Formula; Space group; System; Method; Remark; Result
gamma-InSe; -; uniaxially strained by +2% along [1-100], zero transverse strain; PET-OMAD-S+D3(BJ) (machine-learned potential); -; "energy relative to the unstrained cell 2.219 meV/atom; uniaxial stress, positive in tension 1.290 GPa"
Ga2Cu6Ca; P4/mmm; -; WC; -; calculated band gap 0.0 eV
BeCu4S5; R3m; -; PET-OMat-S (machine-learned potential); -; lowest optical phonon at the zone centre (negative if imaginary) 45.20 cm⁻¹
NiSrBaSbO6; F-43m; -; LDA; doubtful: it includes the strain energy of another functional's geometry; energy of formation -2.3 eV/atom